First-principles data

With r²SCANh, we obtain for AuAsO4 (C2/c) a theoretical Eg^dir of 3.44 eV, a mass density of 6.09 g/cm^3 and a decomposition energy (negative if stable) of -52 meV/atom.

With r²SCAN0, we obtain for LuYCl₆ (Amm2) a theoretical Eg^dir of 6.15 eV, a mass density of 4.03 g/cm^3 and a decomposition energy (negative if stable) of 32 meV/atom.